{"compound": "underdense amorphous InGaZnO4 of density 5.24 g/cm³", "system": "O atom (bonded to 1 In, 1 Ga and 1 Zn; 3.63 Å from the defect) at interstitial H (charge -1; as a hydroxyl; nearest metals Ga at 2.5 Å, Zn at 2.5 Å, In at 2.7 Å, Zn at 3.0 Å and In at 3.1 Å)", "method": "LAK on r2SCAN geometries", "remark": "such values missed their lab check; a learned potential made the glass; it may ionize in a larger cell; metals trap two of the electrons, and in HSE06 such forms are almost never as stable as charge +1; includes a lasting rearrangement of the glass", "¹⁷O quadrupole coupling C_Q (eQV_zz/h) [MHz]": 4.30}